Computed values

MACE-MPA-0 (machine-learned potential) gives a neutral La vacancy in CaLaNi4In2 (Pmm2) (32-atom cell, from the pure elements) an energy of formation of 2.8 eV.

rVV10 predicts that a neutral Si interstitial in NpSi2 (C2/c) (24-atom cell, Si-rich) (remark: doubtful: it includes the strain energy of another functional's geometry) has an energy of formation of 2.9 eV.

HSE06 predicts that the neutral nitrogen self-interstitial in H2KN (P21212) (vs. pure elements, 32 atoms/cell) (remark: doubtful: it includes the strain energy of another functional's geometry) has an energy of formation of 1.7 eV.

PET-OMAD-S+D3(BJ) (machine-learned potential) gives a neutral gallium vacancy defect (site 5 of 5) in As8Ga5In3 (Pm) (vs. pure elements, 32 atoms/cell) an energy of formation of 2.9 eV.